binary-encounter-Bethe (BEB) theory on G0W0 levels//ωB97X-D3(BJ) predicts that gaseous Ga(Me-amd) (name: (N,N'-dimethylacetamidinato)gallium) (remark: not checked against measurements) has a total electron-impact ionization cross section at 8 eV of 0.110 Å², a total electron-impact ionization cross section at 10 eV of 0.985 Å², a total electron-impact ionization cross section at 12 eV of 1.94 Å², a total electron-impact ionization cross section at 15 eV of 3.88 Å², a total electron-impact ionization cross section at 20 eV of 8.00 Å² and a total electron-impact ionization cross section at 30 eV of 13.8 Å².
binary-encounter-Bethe (BEB) theory on G0W0 levels//ωB97X-D3(BJ) gives gaseous AlH(NiPr2) (name: (diisopropylamido)hydridoaluminium) (remark: not checked against measurements) a total electron-impact ionization cross section at 8 eV of 0.0845 Å², a total electron-impact ionization cross section at 10 eV of 0.768 Å², a total electron-impact ionization cross section at 12 eV of 1.58 Å², a total electron-impact ionization cross section at 15 eV of 4.17 Å², a total electron-impact ionization cross section at 20 eV of 9.73 Å² and a total electron-impact ionization cross section at 30 eV of 17.4 Å².
binary-encounter-Bethe (BEB) theory on G0W0 levels//ωB97X-D3(BJ) predicts that gaseous Nb(O)Me (name: methyloxoniobium) (remark: not checked against measurements) has a total electron-impact ionization cross section at 8 eV of 0.124 Å², a total electron-impact ionization cross section at 10 eV of 0.662 Å², a total electron-impact ionization cross section at 12 eV of 1.39 Å², a total electron-impact ionization cross section at 15 eV of 2.98 Å², a total electron-impact ionization cross section at 20 eV of 5.45 Å² and a total electron-impact ionization cross section at 30 eV of 8.45 Å².
binary-encounter-Bethe (BEB) theory on G0W0 levels//ωB97X-D3(BJ) predicts that gaseous OsMe3 (name: trimethylosmium) (remark: not checked against measurements) has a total electron-impact ionization cross section at 8 eV of 0.263 Å², a total electron-impact ionization cross section at 10 eV of 1.21 Å², a total electron-impact ionization cross section at 12 eV of 2.41 Å², a total electron-impact ionization cross section at 15 eV of 4.82 Å², a total electron-impact ionization cross section at 20 eV of 9.11 Å² and a total electron-impact ionization cross section at 30 eV of 14.5 Å².
binary-encounter-Bethe (BEB) theory on G0W0 levels//ωB97X-D3(BJ) predicts that gaseous HfCl3(NH3) (name: amminetrichlorohafnium) (remark: not checked against measurements) has a total electron-impact ionization cross section at 8 eV of 0.227 Å², a total electron-impact ionization cross section at 10 eV of 0.579 Å², a total electron-impact ionization cross section at 12 eV of 1.06 Å², a total electron-impact ionization cross section at 15 eV of 3.93 Å², a total electron-impact ionization cross section at 20 eV of 8.34 Å² and a total electron-impact ionization cross section at 30 eV of 14.0 Å².
binary-encounter-Bethe (BEB) theory on G0W0 levels//ωB97X-D3(BJ) gives gaseous IrH(chd) (name: (1,3-cyclohexadiene)hydridoiridium) (remark: not checked against measurements) a total electron-impact ionization cross section at 8 eV of 0.0428 Å², a total electron-impact ionization cross section at 10 eV of 1.09 Å², a total electron-impact ionization cross section at 12 eV of 2.70 Å², a total electron-impact ionization cross section at 15 eV of 5.76 Å², a total electron-impact ionization cross section at 20 eV of 10.9 Å² and a total electron-impact ionization cross section at 30 eV of 18.0 Å².
binary-encounter-Bethe (BEB) theory on G0W0 levels//ωB97X-D3(BJ) gives gaseous SiMe2(NHSiMe3) (name: dimethyl(trimethylsilylamido)silicon) (remark: not checked against measurements) a total electron-impact ionization cross section at 8 eV of 0.200 Å², a total electron-impact ionization cross section at 10 eV of 0.604 Å², a total electron-impact ionization cross section at 12 eV of 1.50 Å², a total electron-impact ionization cross section at 15 eV of 4.15 Å², a total electron-impact ionization cross section at 20 eV of 10.4 Å² and a total electron-impact ionization cross section at 30 eV of 18.8 Å².
binary-encounter-Bethe (BEB) theory on G0W0 levels//ωB97X-D3(BJ) gives gaseous Ti(NH2)(NMe2)2 (name: amidobis(dimethylamido)titanium) (remark: not checked against measurements) a total electron-impact ionization cross section at 8 eV of 0.163 Å², a total electron-impact ionization cross section at 10 eV of 1.05 Å², a total electron-impact ionization cross section at 12 eV of 2.32 Å², a total electron-impact ionization cross section at 15 eV of 4.81 Å², a total electron-impact ionization cross section at 20 eV of 10.2 Å² and a total electron-impact ionization cross section at 30 eV of 17.8 Å².
binary-encounter-Bethe (BEB) theory on G0W0 levels//ωB97X-D3(BJ) gives gaseous ZrCpBr2 (name: dibromo(cyclopentadienyl)zirconium) (remark: not checked against measurements) a total electron-impact ionization cross section at 8 eV of 0.151 Å², a total electron-impact ionization cross section at 10 eV of 0.532 Å², a total electron-impact ionization cross section at 12 eV of 2.32 Å², a total electron-impact ionization cross section at 15 eV of 6.11 Å², a total electron-impact ionization cross section at 20 eV of 11.9 Å² and a total electron-impact ionization cross section at 30 eV of 19.4 Å².
binary-encounter-Bethe (BEB) theory on Hartree-Fock orbitals with an ωB97M-V threshold gives gaseous Ru(iPrCp)2 (name: bis(isopropylcyclopentadienyl)ruthenium) (remark: not checked against measurements) a total electron-impact ionization cross section at 8 eV of 0.351 Å² and a total electron-impact ionization cross section at 10 eV of 1.72 Å².
binary-encounter-Bethe (BEB) theory on Hartree-Fock orbitals with an ωB97M-V threshold predicts that gaseous Ti(NMe2)3(OSiH3) (name: tris(dimethylamido)(siloxo)titanium) (remark: not checked against measurements) has a total electron-impact ionization cross section at 8 eV of 0.0188 Å², a total electron-impact ionization cross section at 10 eV of 0.878 Å², a total electron-impact ionization cross section at 12 eV of 1.89 Å², a total electron-impact ionization cross section at 15 eV of 4.42 Å², a total electron-impact ionization cross section at 20 eV of 11.0 Å² and a total electron-impact ionization cross section at 30 eV of 21.2 Å².
binary-encounter-Bethe (BEB) theory on G0W0 levels//ωB97X-D3(BJ) gives gaseous In(NEtMe)2 (name: bis(ethylmethylamido)indium) (remark: not checked against measurements) a total electron-impact ionization cross section at 8 eV of 0.200 Å², a total electron-impact ionization cross section at 10 eV of 1.26 Å², a total electron-impact ionization cross section at 12 eV of 2.43 Å², a total electron-impact ionization cross section at 15 eV of 5.35 Å², a total electron-impact ionization cross section at 20 eV of 11.5 Å² and a total electron-impact ionization cross section at 30 eV of 20.2 Å².
binary-encounter-Bethe (BEB) theory on Hartree-Fock orbitals with an ωB97M-V threshold predicts that gaseous Fe(CO) (name: carbonyliron) (remark: not checked against measurements; a ground state's spin is unsure) has a total electron-impact ionization cross section at 8 eV of 0.549 Å², a total electron-impact ionization cross section at 10 eV of 1.29 Å², a total electron-impact ionization cross section at 12 eV of 1.89 Å² and a total electron-impact ionization cross section at 15 eV of 2.56 Å².
binary-encounter-Bethe (BEB) theory on G0W0 levels//ωB97X-D3(BJ) predicts that gaseous GaMe(NiPr2) (name: (diisopropylamido)(methyl)gallium) (remark: not checked against measurements) has a total electron-impact ionization cross section at 8 eV of 0.135 Å², a total electron-impact ionization cross section at 10 eV of 0.807 Å², a total electron-impact ionization cross section at 12 eV of 1.64 Å², a total electron-impact ionization cross section at 15 eV of 4.35 Å², a total electron-impact ionization cross section at 20 eV of 10.4 Å² and a total electron-impact ionization cross section at 30 eV of 19.0 Å².
binary-encounter-Bethe (BEB) theory on Hartree-Fock orbitals with an ωB97M-V threshold gives gaseous V(OH)(OEt)3 (name: triethoxo(hydroxo)vanadium) (remark: not checked against measurements) a total electron-impact ionization cross section at 8 eV of 0.0100 Å², a total electron-impact ionization cross section at 10 eV of 0.147 Å², a total electron-impact ionization cross section at 12 eV of 0.292 Å², a total electron-impact ionization cross section at 15 eV of 1.70 Å², a total electron-impact ionization cross section at 20 eV of 6.35 Å² and a total electron-impact ionization cross section at 30 eV of 14.3 Å².
binary-encounter-Bethe (BEB) theory on Hartree-Fock orbitals with an ωB97M-V threshold predicts that gaseous Rh(acac)(C2H4) (name: (acetylacetonato)(ethylene)rhodium) (remark: not checked against measurements) has a total electron-impact ionization cross section at 8 eV of 0.125 Å² and a total electron-impact ionization cross section at 10 eV of 0.651 Å².
binary-encounter-Bethe (BEB) theory on G0W0 levels//ωB97X-D3(BJ) predicts that gaseous Co(CO)(NO)(SMe2) (name: carbonyl(dimethyl sulfide)(nitrosyl)cobalt) (remark: not checked against measurements; spin-contaminated) has a total electron-impact ionization cross section at 8 eV of 0.106 Å², a total electron-impact ionization cross section at 10 eV of 0.759 Å², a total electron-impact ionization cross section at 12 eV of 1.60 Å², a total electron-impact ionization cross section at 15 eV of 3.04 Å², a total electron-impact ionization cross section at 20 eV of 6.87 Å² and a total electron-impact ionization cross section at 30 eV of 13.0 Å².
binary-encounter-Bethe (BEB) theory on G0W0 levels//ωB97X-D3(BJ) gives gaseous Zr(OH)3 (name: trihydroxozirconium) (remark: not checked against measurements) a total electron-impact ionization cross section at 8 eV of 0.356 Å², a total electron-impact ionization cross section at 10 eV of 0.755 Å², a total electron-impact ionization cross section at 12 eV of 1.15 Å², a total electron-impact ionization cross section at 15 eV of 2.64 Å², a total electron-impact ionization cross section at 20 eV of 4.94 Å² and a total electron-impact ionization cross section at 30 eV of 8.00 Å².
binary-encounter-Bethe (BEB) theory on G0W0 levels//ωB97X-D3(BJ) gives gaseous TaI3 (name: tantalum triiodide) (remark: not checked against measurements; a ground state's spin is unsure) a total electron-impact ionization cross section at 8 eV of 0.122 Å², a total electron-impact ionization cross section at 10 eV of 0.631 Å², a total electron-impact ionization cross section at 12 eV of 2.96 Å², a total electron-impact ionization cross section at 15 eV of 7.58 Å², a total electron-impact ionization cross section at 20 eV of 13.2 Å² and a total electron-impact ionization cross section at 30 eV of 19.3 Å².
binary-encounter-Bethe (BEB) theory on G0W0 levels//ωB97X-D3(BJ) predicts that gaseous AlMe(NHMe) (name: methyl(methylamido)aluminium) (remark: not checked against measurements) has a total electron-impact ionization cross section at 8 eV of 0.0952 Å², a total electron-impact ionization cross section at 10 eV of 0.621 Å², a total electron-impact ionization cross section at 12 eV of 1.37 Å², a total electron-impact ionization cross section at 15 eV of 2.80 Å², a total electron-impact ionization cross section at 20 eV of 5.73 Å² and a total electron-impact ionization cross section at 30 eV of 9.56 Å².
binary-encounter-Bethe (BEB) theory on G0W0 levels//ωB97X-D3(BJ) predicts that gaseous La(OMe)2 (name: dimethoxolanthanum) (remark: not checked against measurements) has a total electron-impact ionization cross section at 8 eV of 1.84 Å², a total electron-impact ionization cross section at 10 eV of 2.73 Å², a total electron-impact ionization cross section at 12 eV of 4.07 Å², a total electron-impact ionization cross section at 15 eV of 5.82 Å², a total electron-impact ionization cross section at 20 eV of 9.04 Å² and a total electron-impact ionization cross section at 30 eV of 13.2 Å².
binary-encounter-Bethe (BEB) theory on G0W0 levels//ωB97X-D3(BJ) predicts that gaseous Mo(C6H6)2 (name: bis(benzene)molybdenum) (remark: not checked against measurements) has a total electron-impact ionization cross section at 8 eV of 2.48 Å², a total electron-impact ionization cross section at 10 eV of 4.60 Å², a total electron-impact ionization cross section at 12 eV of 7.30 Å², a total electron-impact ionization cross section at 15 eV of 12.1 Å², a total electron-impact ionization cross section at 20 eV of 20.0 Å² and a total electron-impact ionization cross section at 30 eV of 30.8 Å².
binary-encounter-Bethe (BEB) theory on G0W0 levels//ωB97X-D3(BJ) gives gaseous Mo(NtBu)2(NH2) (name: amidobis(tert-butylimido)molybdenum) (remark: not checked against measurements) a total electron-impact ionization cross section at 8 eV of 0.0826 Å², a total electron-impact ionization cross section at 10 eV of 0.815 Å², a total electron-impact ionization cross section at 12 eV of 2.32 Å², a total electron-impact ionization cross section at 15 eV of 6.33 Å², a total electron-impact ionization cross section at 20 eV of 14.7 Å² and a total electron-impact ionization cross section at 30 eV of 26.3 Å².
binary-encounter-Bethe (BEB) theory on G0W0 levels//ωB97X-D3(BJ) predicts that gaseous TiCpMe (name: (cyclopentadienyl)(methyl)titanium) (remark: not checked against measurements) has a total electron-impact ionization cross section at 8 eV of 0.226 Å², a total electron-impact ionization cross section at 10 eV of 1.01 Å², a total electron-impact ionization cross section at 12 eV of 2.27 Å², a total electron-impact ionization cross section at 15 eV of 4.67 Å², a total electron-impact ionization cross section at 20 eV of 8.93 Å² and a total electron-impact ionization cross section at 30 eV of 14.9 Å².